1. Ni2ZnSi [P4/mmm]: r2SCAN meta-GGA computed band gap 0.00 eV
2. C2H4K2N2O5 [P21/c, monoclinic]: r2SCAN+rVV10 elastic constant (C11) 27.7 GPa, elastic constant (C12) 17.7 GPa, elastic constant (C13) 20.6 GPa, elastic constant (C22) 63.5 GPa, elastic constant (C23) 17.2 GPa, elastic constant (C33) 33.9 GPa
3. In7Rh4Y3 [C2/m, monoclinic]: r2SCAN meta-GGA electrons per atom (filled shells, Y 4d) 1.9, band centre from the Fermi level (filled shells, Y 4d) -2.32 eV, electrons per atom (filled shells, Rh 4d) 8.5, band centre from the Fermi level (filled shells, Rh 4d) -2.20 eV, electrons per atom (filled shells, In 5s) 1.1, band centre from the Fermi level (filled shells, In 5s) -6.09 eV
4. Li3AmBr6 [C2]: r2SCAN+rVV10 shifted to the HSE06 gap refractive index at long wavelengths 1.82, electronic permittivity 3.32, refractive index at 589 nm 1.87, birefringence at long wavelengths 0.020, birefringence at 589 nm 0.022, onset of direct absorption at 1 per μm 2.57 eV